DFT results

## ZnGaInO4 (No. 10), point defect P_O, with its cations ordered, on the O site with 3 In + 1 Zn neighbours at a mean 2.12 Å, net spin 1 μB at charge +4 and 0 μB at charge +3
hybrid DFT (HSE06) results
remark: it has rearranged away from the named sites; one charge is never the lowest (negative U); an unsure charge correction; from an extrapolated curve; such values missed their lab check
lattice relaxation energy in charge state +3, starting from the relaxed structure of charge state +4: 1.03 eV

## wurtzite GaN (No. 186), point defect W_i, net spin 1 μB at charge +3 and 2 μB at charge +2, in a metastable form at charge +3
hybrid DFT (HSE06) results
remark: such values missed their lab check
lattice relaxation energy in charge state +3, starting from the relaxed structure of charge state +2: 0.60 eV
S (q = +3, from the q = +2 geometry): 16
energy of the effective phonon mode at charge +3, 1D configuration coordinate for the +3/+2 transition: 32 meV
lattice relaxation energy in charge state +2, starting from the relaxed structure of charge state +3: 0.69 eV
S (q = +2, from the q = +3 geometry): 18
energy of the effective phonon mode at charge +2, 1D configuration coordinate for the +3/+2 transition: 33 meV

## β-Ga2O3 (C2/m), As on O's site, on the O site with 3 Ga neighbours at a mean 1.91 Å, net spin 0 μB at charge +3 and 1 μB at charge +2, in a metastable form at charge +3
DFT (r2SCAN) results
remark: it has rearranged away from the named sites; one charge is never the lowest (negative U); from an extrapolated curve; such values missed their lab check
lattice relaxation energy in charge state +2, starting from the relaxed structure of charge state +3: 1.76 eV
S (q = +2, from the q = +3 geometry): 58

## quartz (SiO2) (No. 154), point defect K_i, net spin 0 μB at charge +1 and 1 μB at charge 0
hybrid DFT (HSE06) results
remark: one charge is never the lowest (negative U); such values missed their lab check
lattice relaxation energy in charge state +1, starting from the relaxed structure of charge state 0: 3.39 eV

## monoclinic HfO2, N_i–H_i, net spin 0 μB at charge +2 and 1 μB at charge +1, in a metastable form at charge +1
DD-r2SCAN results
remark: one charge is never the lowest (negative U); such values missed their lab check
lattice relaxation energy in charge state +2, starting from the relaxed structure of charge state +1: 1.20 eV
S (q = +2, from the q = +1 geometry): 32
energy of the effective phonon mode at charge +2, 1D configuration coordinate for the +2/+1 transition: 32 meV
energy of the effective phonon mode at charge +1, 1D configuration coordinate for the +2/+1 transition: 32 meV

## beta-Si3N4, point defect Cd_Si, net spin 1 μB at charge -1 and 0 μB at charge -2
DFT (r2SCAN) results
remark: from an extrapolated curve; such values missed their lab check
lattice relaxation energy in charge state -1, starting from the relaxed structure of charge state -2: 0.47 eV
S (q = -1, from the q = -2 geometry): 6.9

## Si-I, Zn_Si–B_Si, net spin 1 μB at charge 0 and 0 μB at charge -1
DD-r2SCAN results
remark: the spin is unsure; from an extrapolated curve; such values missed their lab check
lattice relaxation energy in charge state 0, starting from the relaxed structure of charge state -1: 0.10 eV
S (q = 0, from the q = -1 geometry): 4.1

## wurtzite ZnO (P63mc), Pd on Zn's site, net spin 2 μB at charge +2 and 3 μB at charge +1
HISS results
remark: a lower electronic state was found; such values missed their lab check
lattice relaxation energy in charge state +1, starting from the relaxed structure of charge state +2: 1.76 eV

## sinoite (Si2N2O), point defect V_N, net spin 0 μB at charge +3 and 1 μB at charge +2
DD-r2SCAN results
remark: the same atoms are lower as another defect; one charge is never the lowest (negative U); such values missed their lab check
lattice relaxation energy in charge state +3, starting from the relaxed structure of charge state +2: 2.21 eV
lattice relaxation energy in charge state +2, starting from the relaxed structure of charge state +3: 2.89 eV

## alpha-Al2O3, point defect P_O, net spin 0 μB at charge +3 and 1 μB at charge +2, in a metastable form at charge +2
HISS results
remark: it has rearranged away from the named sites; one charge is never the lowest (negative U); such values missed their lab check
lattice relaxation energy in charge state +3, starting from the relaxed structure of charge state +2: 1.58 eV
lattice relaxation energy in charge state +2, starting from the relaxed structure of charge state +3: 2.06 eV

## 4H-SiC, point defect Ir_i, net spin 0 μB at charge +1 and 1 μB at charge 0
DFT (r2SCAN) results
remark: such values missed their lab check
lattice relaxation energy in charge state +1, starting from the relaxed structure of charge state 0: 0.70 eV
S (q = +1, from the q = 0 geometry): 25
energy of the effective phonon mode at charge +1, 1D configuration coordinate for the +1/0 transition: 25 meV
lattice relaxation energy in charge state 0, starting from the relaxed structure of charge state +1: 0.52 eV
S (q = 0, from the q = +1 geometry): 17
energy of the effective phonon mode at charge 0, 1D configuration coordinate for the +1/0 transition: 26 meV

## HfZrO4 (Pc), Pt on Hf's site, net spin 0 μB at charge -2 and 1 μB at charge -3, in a metastable form at charge -2
DFT (r2SCAN) results
remark: it has rearranged away from the named sites; one charge is never the lowest (negative U); such values missed their lab check
lattice relaxation energy in charge state -2, starting from the relaxed structure of charge state -3: 1.62 eV
S (q = -2, from the q = -3 geometry): 40
energy of the effective phonon mode at charge -2, 1D configuration coordinate for the -2/-3 transition: 37 meV
lattice relaxation energy in charge state -3, starting from the relaxed structure of charge state -2: 1.52 eV
S (q = -3, from the q = -2 geometry): 54
energy of the effective phonon mode at charge -3, 1D configuration coordinate for the -2/-3 transition: 24 meV

## bixbyite In2O3 (Ia-3), vacancy of O next to interstitial H, net spin 0 μB at charge +3 and 1 μB at charge +2
DFT (r2SCAN) results
remark: one charge is never the lowest (negative U); the pair isn't bound at some charges; from an extrapolated curve; such values missed their lab check
lattice relaxation energy in charge state +2, starting from the relaxed structure of charge state +3: 0.31 eV
S (q = +2, from the q = +3 geometry): 9.6

## wurtzite AlN (No. 186), point defect Ru_Al, net spin 1 μB at charge 0 and 2 μB at charge -1
hybrid DFT (HSE06) results
remark: the spin is unsure; such values missed their lab check
lattice relaxation energy in charge state 0, starting from the relaxed structure of charge state -1: 0.72 eV
S (q = 0, from the q = -1 geometry): 9.9
energy of the effective phonon mode at charge 0, 1D configuration coordinate for the 0/-1 transition: 65 meV
lattice relaxation energy in charge state -1, starting from the relaxed structure of charge state 0: 0.73 eV
S (q = -1, from the q = 0 geometry): 10
energy of the effective phonon mode at charge -1, 1D configuration coordinate for the 0/-1 transition: 62 meV

## cubic diamond (C), point defect Be_C, net spin 1 μB at charge -1 and 0 μB at charge -2
HISS results
remark: such values missed their lab check
lattice relaxation energy in charge state -1, starting from the relaxed structure of charge state -2: 0.39 eV
S (q = -1, from the q = -2 geometry): 3.5
energy of the effective phonon mode at charge -1, 1D configuration coordinate for the -1/-2 transition: 109 meV
lattice relaxation energy in charge state -2, starting from the relaxed structure of charge state -1: 0.44 eV
S (q = -2, from the q = -1 geometry): 3.3
energy of the effective phonon mode at charge -2, 1D configuration coordinate for the -1/-2 transition: 135 meV

## monoclinic ZrO2 (P21/c), vacancy of O, on the O site with 4 Zr neighbours at a mean 2.21 Å, net spin 1 μB at charge +1 and 0 μB at charge 0, in a metastable form at charge +1
DFT (r2SCAN) results
remark: such values missed their lab check
lattice relaxation energy in charge state +1, starting from the relaxed structure of charge state 0: 0.83 eV
S (q = +1, from the q = 0 geometry): 19
energy of the effective phonon mode at charge +1, 1D configuration coordinate for the +1/0 transition: 34 meV
lattice relaxation energy in charge state 0, starting from the relaxed structure of charge state +1: 0.81 eV
S (q = 0, from the q = +1 geometry): 19
energy of the effective phonon mode at charge 0, 1D configuration coordinate for the +1/0 transition: 35 meV